Calculated properties

HSE06 predicts that a defect pair of a F substitutional on O and a Zn substitutional on Al in sapphire (aluminum(III) oxide) (charge-state-specific ground-state geometry) (remark: not checked against measurements) has a lowest principal value of the elastic dipole (positive if it expands the crystal) (charge -2, Fermi level at the valence band top) of 6.0 eV, a middle principal value of the elastic dipole (positive if it expands the crystal) (charge -2, Fermi level at the valence band top) of 24.4 eV and a highest principal value of the elastic dipole (positive if it expands the crystal) (charge -2, Fermi level at the valence band top) of 30.1 eV.
PBEsol gives antipolar orthorhombic (Pbca) Hf0.5Zr0.5O2 with Ga on 9.38% of the cation sites and V on 9.38% of the cation sites (stress-free, one quasi-random Hf13Zr13Ga3V3O64 cell) (remark: not checked against measurements) an energy relative to the polar Pca21 phase of 32.7 meV per formula unit.
HSE06 on r2SCAN geometries gives an O atom (bonded to 4 In; 2.78 Å from the defect) at an O vacancy (charge +2; the missing O was bonded to 4 In; nearest metals In at 2.1 Å, In at 2.3 Å, In at 2.6 Å, In at 2.7 Å and In at 3.3 Å) in non-crystalline In2O3 (remark: such values missed their lab check; a learned potential made the glass) a quadrupole coupling C_Q of ¹⁷O of 3.27 MHz.
RPBE//rev-vdW-DF2 gives NH_ad on the CoAl(110) facet terminated by both Al and Co in the presence of 14.3 preadsorbed aluminum atoms per nm² (supercell area of 0.91 nm²) (remark: the same calculation in rev-vdW-DF2 missed its lab check on clean surfaces) a formation energy (against NH3(g) and H2(g)) of -0.81 eV and a change in adsorption energy from the clean surface (positive if weaker) of -0.84 eV.